First-principles data

Crystal; Space group; System; Functional; Work of adhesion to Mg(0001) by PBEsol [J/m²]; Wetting ratio with Mg(0001) by PBEsol; Energy of the interface with Mg(0001) by PBEsol [J/m²]
ZrGeSb; P4/nmm, no. 129; partner: Mg(0001), face: (0 0 1); PBEsol; 1.58; 1.26; 0.04